Simulation summary

formula	space group	functional	result	measured
monoclinic Li2Mg2HgCd5	P2_1/m	r2SCAN	mass density 6.93 g/cm^3; E_hull (compound itself excluded from the hull) 10 meV/atom; atomization energy per atom 1.44 eV atom⁻¹; density of states at the Fermi energy 0.28 per eV per atom	-
tetragonal TcRu2Si2	I4mm	r2SCAN	mass density 9.29 g/cm^3; E_hull (compound itself excluded from the hull) 46 meV/atom; atomization energy per atom 6.12 eV atom⁻¹; density of states at the Fermi energy 0.44 per eV per atom	-
tetragonal Cs2PdCl5	P4/mmm	r2SCAN+rVV10	mass density 3.57 g/cm^3; E_hull (compound itself excluded from the hull) -12 meV/atom; atomization energy per atom 3.18 eV atom⁻¹; density of states at the Fermi energy 0.06 per eV per atom	-
orthorhombic Cs2P3	Fmmm	r2SCAN	mass density 3.28 g/cm^3; E_hull (compound itself excluded from the hull) -65 meV/atom; atomization energy per atom 2.92 eV atom⁻¹	-
rhombohedral Cd3ZnGe4O12	R3	r2SCAN	mass density 6.70 g/cm^3; E_hull (compound itself excluded from the hull) 23 meV/atom; atomization energy per atom 4.37 eV atom⁻¹	-
tetragonal MgNiGe	P4/nmm	r2SCAN+rVV10	mass density 5.59 g/cm^3; E_hull (compound itself excluded from the hull) 30 meV/atom; atomization energy per atom 3.93 eV atom⁻¹; density of states at the Fermi energy 0.56 per eV per atom	-
monoclinic Nb2MoAsTe3	P2_1/m	r2SCAN+rVV10	mass density 7.50 g/cm^3; E_hull (compound itself excluded from the hull) 67 meV/atom; atomization energy per atom 4.78 eV atom⁻¹; density of states at the Fermi energy 0.47 per eV per atom	-
LiMgPt2	P-6m2	r2SCAN	mass density 11.77 g/cm^3; E_hull (compound itself excluded from the hull) 199 meV/atom; atomization energy per atom 4.24 eV atom⁻¹; density of states at the Fermi energy 0.41 per eV per atom	-
Ag3AsS4	Pmn21	r2SCAN+rVV10	mass density 5.02 g/cm^3; E_hull (compound itself excluded from the hull) 10 meV/atom; atomization energy per atom 3.24 eV atom⁻¹	-
hexagonal HfTiInC	P6_3mc	PBEsol	mass density 9.18 g/cm^3; density of states at the Fermi energy 0.27 per eV per atom	-
hexagonal YReC2	P6_3/mmc	r2SCAN	mass density 10.31 g/cm^3; E_hull (compound itself excluded from the hull) 188 meV/atom; atomization energy per atom 6.91 eV atom⁻¹; density of states at the Fermi energy 0.08 per eV per atom	-
tetragonal MnCu2P2	P-4m2	PBE	mass density 5.38 g/cm^3; E_hull (compound itself excluded from the hull) 230 meV/atom; atomization energy per atom 3.65 eV atom⁻¹; density of states at the Fermi energy 0.64 per eV per atom	-
orthorhombic Ca2CdP2	Cmc2_1	r2SCAN	mass density 3.56 g/cm^3; E_hull (compound itself excluded from the hull) -51 meV/atom; atomization energy per atom 3.49 eV atom⁻¹	-
tetragonal RbCu2Te2	I4/mmm	PBEsol	mass density 6.01 g/cm^3; density of states at the Fermi energy 0.34 per eV per atom	-
rhombohedral RbInMo2O8	R-3	r2SCAN	mass density 4.30 g/cm^3; atomization energy per atom 5.22 eV atom⁻¹	-
rhombohedral Rb4Cl	R-3m	rev-vdW-DF2	mass density 1.93 g/cm^3; density of states at the Fermi energy 0.594 per eV per atom	-
tetragonal BaBe4As3	P4/mmm	r2SCAN	mass density 4.76 g/cm^3; E_hull (compound itself excluded from the hull) 147 meV/atom; atomization energy per atom 3.62 eV atom⁻¹; density of states at the Fermi energy 0.15 per eV per atom	-
O'-form P2O5	-	r2SCAN	mass density 2.87 g/cm^3; E_hull (compound itself excluded from the hull) -250 meV/atom; atomization energy per atom 5.11 eV atom⁻¹	density 2.89 g/cm³ (O′ (orthorhombic)); P2O5 (phase not stated): cohesive energy 3385.8 kJ/mol (atomization enthalpy from thermochemical formation enthalpies)
Zr4C3O	Pm-3m	r2SCAN	mass density 6.78 g/cm^3; E_hull (compound itself excluded from the hull) 42 meV/atom; atomization energy per atom 7.55 eV atom⁻¹; density of states at the Fermi energy 0.24 per eV per atom	-
rhombohedral Li2PtGa2	R-3m	r2SCAN	mass density 8.23 g/cm^3; E_hull (compound itself excluded from the hull) -32 meV/atom; atomization energy per atom 3.57 eV atom⁻¹; density of states at the Fermi energy 0.24 per eV per atom	-
monoclinic IrSb2	P2_1/c	r2SCAN	mass density 10.72 g/cm^3; E_hull (compound itself excluded from the hull) 25 meV/atom; atomization energy per atom 4.48 eV atom⁻¹	density 11.17 g/cm³ (arsenopyrite, 298 K)
Y7C3OI6	Pmma	r2SCAN+rVV10	mass density 5.10 g/cm^3; E_hull (compound itself excluded from the hull) -1 meV/atom; atomization energy per atom 5.32 eV atom⁻¹; density of states at the Fermi energy 0.24 per eV per atom	-
rock salt CdS	-	r2SCAN	mass density 5.92 g/cm^3; E_hull (compound itself excluded from the hull) 80 meV/atom; atomization energy per atom 2.74 eV atom⁻¹	CdS (P63mc): density 4.82 g/cm³ (300 K), cohesive energy 538 kJ/mol (heats of formation)
hexagonal KH	P6_3/mmc	r2SCAN+rVV10	mass density 1.51 g/cm^3; E_hull (compound itself excluded from the hull) 32 meV/atom; atomization energy per atom 1.91 eV atom⁻¹	KH (Fm-3m): density 1.43 g/cm³ (298 K), cohesive energy 88 kcal/mol